Computed values

As1 S1 Sc1 (Pnma) by r2SCAN meta-GGA => hole mass (along a) 0.35 m_e, hole mass (along c) 0.51 m_e, hole mass (along b) 0.55 m_e
Cu1 F6 In1 (R-3) by r2SCAN meta-GGA => hole mass (in the ab plane) 19 m_e
LiCrS2 (P-3m1) by r2SCAN meta-GGA => hole mass (in the ab plane) 3.1 m_e, hole mass (along c) 6.5 m_e
Ce3 N8 Np1 Sr3 (R-3m) by r2SCAN meta-GGA => hole mass (along c) 32 m_e
Ca1 Mn1 O4 Si1 (Cmcm) by r2SCAN+U => hole mass (along c) 1.4 m_e, hole mass (along a) 14 m_e, hole mass (along b) 25 m_e
Be1 Cl2 H12 N4 (Pna2_1) by r2SCAN+rVV10 => hole mass (along c) 7.7 m_e, hole mass (along b) 45 m_e
α-P3N5 (C2/c) by r2SCAN meta-GGA => hole mass (at 16° from a) 0.73 m_e, hole mass (along b) 1.1 m_e, hole mass (at 16° from the normal to the ab plane) 1.7 m_e
KPbBr3 (R3c) by r2SCAN+rVV10 => hole mass (in the ab plane) 0.46 m_e, hole mass (along c) 0.52 m_e
Ba1 F3 H1 Mg1 (Cmcm) by r2SCAN meta-GGA => hole mass (along c) 0.73 m_e, hole mass (along a) 5.2 m_e, hole mass (along b) 14 m_e
MnPS3 (R-3) by r2SCAN+rVV10 => hole mass (in the ab plane) 3.2 m_e, hole mass (along c) 7.1 m_e
F6 Pb1 Rb1 Sc1 (Imma) by r2SCAN meta-GGA => hole mass (along b) 1.0 m_e, hole mass (along c) 7.4 m_e, hole mass (along a) 14 m_e
TlAgMoO4 (P21/m) by r2SCAN meta-GGA => hole mass (at 3° from the normal to the bc plane) 0.90 m_e, hole mass (along b) 2.3 m_e, hole mass (at 3° from c) 3.0 m_e